Calculated properties

DFT (PBEsol) gives tetragonal Ti-Hf-Ni compound Ti2HfNi [P4/mmm] an electrical resistivity at 300 K of 41.4 μΩ cm.
DFT (PBEsol) predicts that ZnSiN2 [I-42d] (-1% biaxial strain in the (110) plane) has a volume of 10.1 Å³ per atom.
PET-OMat-S (machine-learned potential) predicts that SrRuZn [P-6m2] has a C44 of 24.96 GPa, a Poisson's ratio from the Hill-averaged bulk and shear moduli of 0.332, a v_L (polycrystal) of 3.781 km/s, a polycrystalline transverse sound velocity of 1.898 km/s and a Debye characteristic temperature from elastic data of 221.1 K.
PET-OMAD-S (machine-learned potential) gives hexagonal Mo-Ru compound MoRu5 [P-62m] (remark: without LO-TO splitting) a maximum zone-center phonon frequency (no LO-TO splitting) of 245 1/cm.
DFT (r2SCAN) gives tetragonal SrSiAs2 [I-42d] a reciprocal of the direction-averaged inverse hole effective mass of 0.304 mₑ.
LAK predicts that rutile SnO2 [P42/mnm] (+0.8% uniaxial deformation along [110]) has an energy relative to the unstrained structure of 0.757 meV/atom and a tension-positive uniaxial stress of 2.847 GPa.
DD-RSH-CAM gives rhombohedral magnesium scandium telluride (MgSc2Te4) [R-3m] a theoretical band gap of 1.84 eV.
DFT (PBEsol) predicts that tetragonal calcium iron silicide (CaFe2Si2) [I4/mmm] (-2% uniaxial deformation along [100]) has a lowest zone-center optical phonon frequency (negative if imaginary) of 187.9 1/cm.
CAM-B3LYP predicts that ScHOSe [P21/m] has a theoretical band gap of 5.14 eV.
PET-OMat-S (machine-learned potential) gives cubic Cu-Al compound CuAl [Pm-3m] (remark: without LO-TO splitting) a maximum zone-center phonon frequency (no LO-TO splitting) of 247 1/cm.
DFT (PBEsol) gives monoclinic gallium aluminum arsenide (Ga2Al3As5) [Cm] (-2.4% strain along the [100] axis, no transverse cell relaxation) an energy relative to the unstrained structure of 5.876 meV/atom and a tension-positive uniaxial stress of -3.490 GPa.
hybrid DFT (HSE06) gives tetragonal cadmium yttrium scandium carbide (CdY2ScC) [P4/mmm] a mean density of states in a window of roughly ±0.2 eV centred on E_F of 0.467 states/eV per atom, a G_H of 64.83 GPa, a VRH-averaged elastic modulus E of 154.4 GPa, a C11 of 166.0 GPa, a C12 of 29.99 GPa and a C13 of 43.16 GPa.
DFT (r2SCAN) gives rhombohedral potassium bismuth selenide (KBiSe2) [R3m] (under an applied pressure of 6 GPa) a lowest zone-center optical phonon frequency (negative if imaginary) of 79.70 1/cm, a one-third of the trace of the high-frequency dielectric tensor of 8.315 and a direction-averaged n(0) of 2.884.
r²SCAN+rVV10 gives Cu2ZnGeTe3S [Cm] (+3.6% uniaxial strain along [010], other dimensions held) an energy relative to the unstrained structure of 10.21 meV/atom and a tension-positive uniaxial stress of 3.568 GPa.
DFT-LDA gives monoclinic Sr2N2Cl [C2/c] a mean density of states in a window of roughly ±0.4 eV centred on E_F of 0.414 states/eV per atom.
DFT-LDA gives tetragonal calcium titanium copper germanide (CaTiCu2Ge) [I-4m2] a mean density of states in a window of roughly ±0.2 eV centred on E_F of 0.510 states/eV per atom.